HSE06 predicts that Mg8SiSn3 (Pm-3m) has a volume of 24.6 Å^3/atom. AM05 gives the (11$\bar{2}$0) facet of Co$_2$LaRu (R3m) (film thickness 6.2 Å) an electronic DOS in a window of about ±0.2 eV centered on the Fermi energy of 1.493 states/eV per atom, a DOS spin polarization near E$_F$ of -44.51 % and a largest atomic spin magnetic moment of 1.554 μB.